crystal; space group; system; functional; remark; result
Ti2RhPtCuAgAl2; I-4; -; GGA-PBEsol; -; "density of states N(E) averaged over approximately EF ± 0.4 eV 0.575 states/eV per atom; energy relative to the composition-weighted average of Ti2RhPtCu2Al2 and Ti2RhPtAg2Al2 in their P-4m2 forms 1.959 meV atom⁻¹"
VTi2Zr2N5; I4mm, tetragonal; -; r²SCAN; -; "lattice parameter a 3.097 angstrom; lattice constant c 21.95 angstrom"
WV2O6; P42/mnm; Al substituting for V, 1 in 8; HSE03; -; "total spin magnetic moment of the cell 14 Bohr magnetons; maximum site-projected spin moment 1.630 Bohr magnetons"
Ti2V2O7; P-1, triclinic; -; HSEsol; -; net magnetic moment μ 0.36 μB/atom
GaReSi; P4/nmm, tetragonal; (110) facet, 6.7 Å thin film; HSE; doubtful: it includes the strain energy of another functional's geometry; surface formation energy 2.31 J/m^2
GaInSSe; Pmn21, orthorhombic; neutral gallium on the indium site, 32-atom cell, chemical potentials of the pure elements; PET-OMAD-S (machine-learned potential); -; formation enthalpy 0.02 eV
W4C3; R-3m, rhombohedral; neutral tungsten interstitial, in the carbon-rich limit, using a cell of 28 atoms; r²SCAN; doubtful; formation enthalpy 10.35 eV
CoFe7; P4/mmm, tetragonal; -; WC; -; net magnetic moment μ 2.18 μB/atom
InAuAgBSe4; I-4, tetragonal; -; DFT-LDA; -; density of states N(E) averaged over approximately EF ± 0.4 eV 0.176 states/eV per atom
RhMoNbTa; F-43m, cubic; -; DFT-LDA; -; density of states N(E) averaged over approximately EF ± 0.4 eV 0.922 states/eV per atom
Ge2SnF8; C2/m, monoclinic; -; r2SCAN+rVV10; -; "lattice parameter a 9.184 angstrom; lattice parameter b 7.175 angstrom; lattice constant c 5.093 angstrom; mass density 4.249 g/cc; avg. NN distance rNN 1.927 angstrom; ∠(a, c) of the conventional cell 104.3 °"
FeLaCN; P4/nmm, tetragonal; manganese incorporated on the iron sublattice, 1 out of 8; r²SCAN; -; "lattice parameter a 3.622 angstrom; lattice constant c 7.678 angstrom; average distance from the dopant site to its 4 nearest neighbors 2.185 angstrom; relative variation of the volume per atom 3.313 %"
Ni5Mo; P-62m, hexagonal; (10-10) facet, 3.8 Å thin film; r²SCAN; -; density of states N(E) averaged over approximately EF ± 0.2 eV 1.613 states/eV per atom
CoPTe; P213; -; HSE; -; "computed Eg^dir 1.358 eV; harmonic average of the effective mass of holes over crystal directions 0.268 mₑ"
PdSiS3; C2/m, monoclinic; -; r2SCAN+rVV10; -; "E_onset (α = 10 μm⁻¹) 2.117 eV; R at 589 nm 31.18 %; refractive index at a wavelength of 589 nm 3.467; k at 589 nm 0.444; refractive index at a wavelength of 193 nm 2.535; k at 193 nm 1.554"
Ni5AgTe8; I-4m2, tetragonal; neutral nickel vacancy (4-fold site), 28-atom cell, chemical potentials of the pure elements; MACE-MPA-0 (machine-learned potential); -; formation enthalpy 0.23 eV
Pd3Ag2Al; C2/m; neutral Pd vacancy (13-fold site), 36-atom cell; TM; -; density of states N(E) averaged over approximately EF ± 0.4 eV 0.282 states/eV per atom
SrAg3Ga; I4mm; (100) surface, 4.7 Å film; r2SCAN+SOC; -; WF 3.42 eV
Na3HoCl6; P21/c; (001) surface, 5.0 Å film; PET-OMat-S (machine-learned potential); -; surface formation energy 0.17 J/m^2
Al5P2As3; C2; -; GGA-PBEsol; -; compression modulus 78 GPa
Zn2Hg2CdSe5; R3m, rhombohedral; -; Stillinger-Weber (force field); -; lowest Γ-point phonon frequency excluding acoustic modes (imaginary reported as negative) 29.96 1/cm
In2NiPd9; P4/mmm, tetragonal; -; DFT-LDA; doubtful; "spin polarization around the Fermi energy -5.61 %; maximum site-projected spin moment 0.203 Bohr magnetons"
Hf2Zr4CN5; Pmmm; neutral C-on-N antisite (site 2 of 3), 48-atom cell, from the pure elements; rev-vdW-DF2; doubtful: it includes the strain energy of another functional's geometry; formation enthalpy 1.79 eV
Cr3Si-type SnMo3; -; germanium incorporated on the molybdenum sublattice, 1 out of 24; PET-MAD-S 1.6 (machine-learned potential); -; energy of substitution 1.56 eV